Simulation summary

At the r²SCAN level, scheelite-type hafnium germanate ((001) in-plane biaxial strain of +2.4%, no out-of-plane cell relaxation) shows a mean NN distance of 1.858 Å, a d_min(Hf–first shell) of 2.174 Å and a maximum first-shell Hf–neighbour separation r_max of 2.281 Å.

At the r²SCAN level, Sr6Cu2AuBi3 (Immm) (same cell size and shape as Ca6Cu2AuBi3) shows a mean NN distance of 3.254 Å and a mean distance between the strontium site and the 8 closest atoms of 3.264 Å.

At the r²SCAN level, spinel cadmium aluminate (Fd-3m) (shear strain of +3% between the [110] and [001] directions) shows a mean NN distance of 1.959 Å, a d_min(Al–first shell) of 1.925 Å and a maximum first-shell Al–neighbour separation r_max of 1.955 Å.

At the r²SCAN level, L10 VIr (P4/mmm) (shear strain of +1.8% between the [110] and [001] directions) shows a mean NN distance of 2.633 Å, a d_min(Ir–first shell) of 2.633 Å and a maximum first-shell Ir–neighbour separation r_max of 2.738 Å.

At the PBEsol level, NbTiMn4 (F-43m) (same cell size and shape as HfTiMn4) shows a mean NN distance of 2.527 Å and a mean distance between the niobium site and the 16 closest atoms of 2.839 Å.

At the r²SCAN level, Ta3W (Cmcm) (on the lattice of V3W) shows a mean NN distance of 2.614 Å and a mean distance between the tantalum site and the 8 closest atoms of 2.624 Å.

At the r²SCAN level, scandium oxysulfide (P-3m1) (same cell size and shape as Sc2O2Se) shows a mean NN distance of 2.265 Å and a mean distance between the sulfur site and the 18 closest atoms of 3.177 Å.

According to r²SCAN, WMoPtAl (F-43m) (same cell size and shape as WMoNiAl) has a mean NN distance of 2.640 Å and a mean distance between the platinum site and the 8 closest atoms of 2.640 Å.

According to r²SCAN, ordered Hg0.8Zn0.2Se0.4Te0.6 (Imm2) (shear strain of +1.5% between the [001] and [010] directions) has a mean NN distance of 2.708 Å, a d_min(Te–first shell) of 2.655 Å and a maximum first-shell Te–neighbour separation r_max of 2.829 Å.

According to r²SCAN, Nb3Zn (Pm-3m) (same cell size and shape as Zr3Zn) has a mean NN distance of 3.071 Å and a mean distance between the niobium site and the 12 closest atoms of 3.071 Å.

According to r²SCAN, InGaSb2 (P-4m2) (+5.4% shear strain between [110] and [001]) has a mean NN distance of 2.714 Å, a d_min(Sb–first shell) of 2.666 Å and a maximum first-shell Sb–neighbour separation r_max of 2.832 Å.

At the r²SCAN level, ZnSiN2 (R-3m) (+1% uniaxial strain along [11-20], other dimensions held) shows a mean NN distance of 1.984 Å, a d_min(Si–first shell) of 1.911 Å and a maximum first-shell Si–neighbour separation r_max of 1.927 Å.

According to r²SCAN, Cs2CdTe2 (Ibam) (same cell size and shape as Fr2CdTe2) has a mean NN distance of 3.306 Å and a mean distance between the cesium site and the 8 closest atoms of 4.005 Å.

According to HSE06, Sc2In3AlN6 (Cmmm) (same cell size and shape as Sc2Ga3AlN6) has a mean NN distance of 2.073 Å and a mean distance between the indium site and the 6 closest atoms of 2.182 Å.

According to r²SCAN, aluminum monotelluride (Fm-3m) ([001] axis strained by +1.5%, remaining dimensions unchanged) has a mean NN distance of 2.920 Å, a d_min(Al–first shell) of 2.920 Å and a maximum first-shell Al–neighbour separation r_max of 2.964 Å.

At the r²SCAN level, Cu2ZnGeS2Se2 (Fmm2) (same cell size and shape as Cu2ZnSiS2Se2) shows a mean NN distance of 2.288 Å and a mean distance between the germanium site and the 4 closest atoms of 2.314 Å.

At the r²SCAN level, ordered Hf0.25Zr0.75AuAl (Imm2) (remark: doubtful: the cells may differ in a second way, such as a distortion that only some of them made, so their differences needn't come from the stated change) shows a mean NN distance of 2.665 Å.

According to r²SCAN, barium titanium sulfide (C2/m) (same cell size and shape as BaHfS3) has a mean NN distance of 2.609 Å and a mean distance between the titanium site and the 6 closest atoms of 2.471 Å.

At the r²SCAN level, AuCu5 (P-62m) (same cell size and shape as AuZn5) shows a mean NN distance of 2.695 Å and a mean distance between the copper site and the 12 closest atoms of 2.733 Å.

At the PBEsol level, ordered YCuGe0.5Sn0.5 (P-6m2) (same cell size and shape as La2Cu2GeSn) shows a mean NN distance of 2.762 Å and a mean distance between the yttrium site and the 12 closest atoms of 3.252 Å.

According to HSE06, chalcostibite CuSbS2 (Pnma) (-2.4% uniaxial strain along [010], other dimensions held) has a mean NN distance of 2.340 Å, a d_min(Cu–first shell) of 2.306 Å and a maximum first-shell Cu–neighbour separation r_max of 2.322 Å.

At the r²SCAN level, aluminum arsenide (P42/mnm) ([110] axis strained by -3.6%, remaining dimensions unchanged) shows a mean NN distance of 2.415 Å, a d_min(As–first shell) of 2.409 Å and a maximum first-shell As–neighbour separation r_max of 2.448 Å.

According to PBEsol, CrRu5 (Cmmm) has a mean NN distance of 2.631 Å, a unit-cell parameter a of 3.740 Å, a unit cell dimension c of 3.738 Å and a mean distance between the ruthenium site and the 12 closest atoms of 2.647 Å.

At the r2SCAN+D3(BJ) level, SnPtS2Se2 (C2/m) ([001] axis strained by +1.6%, remaining dimensions unchanged) shows a mean NN distance of 2.484 Å, a d_min(S–first shell) of 2.417 Å and a maximum first-shell S–neighbour separation r_max of 2.589 Å.